Calculated properties

r²SCAN run on Ba4MgIr3O12 (space group R-3m) finished: DOS at the Fermi level (SOC included) = 0.54 per eV per atom
r²SCAN run on Ba5AgAu (space group P21/m) finished: DOS at the Fermi level (SOC included) = 0.88 per eV per atom